DFT results

When Cu3Zr5Te12 (P2/m) is calculated with r2SCAN, from the Fermi surface, the mean plasma frequency is 1.31 eV.
We ran DFT (r2SCAN) on CaMgPb2 (Fm-3m, no. 225) and found that its volume is 28 Å³ per atom.